crystal; case; method; remark; result
decomposition of adsorbed CH2CH to adsorbed CH2 and adsorbed CH on the Ir(111) surface; -; harmonic transition-state theory on r2SCAN+rVV10//rev-vdW-DF2; the same calculation in rev-vdW-DF2 missed its lab check on barriers; "log10 of the forward rate coefficient in s⁻¹ at 200 °C 1.9; log10 of the forward rate coefficient in s⁻¹ at 300 °C 3.9; log10 of the forward rate coefficient in s⁻¹ at 400 °C 5.4; log10 of the backward rate constant in site⁻¹ s⁻¹ at 300 °C and unit coverages 0.1"
pristine (110) facet of W; ordered monolayer of the thiol C8H18S (R-SH → RS* + ½ H2, R = octyl), 4.04 molecules/nm², 2 per cell; rev-vdW-DF2; "this kind of calculation missed its lab check; such tilts were far too large"; average chain tilt angle with respect to the surface normal 44 deg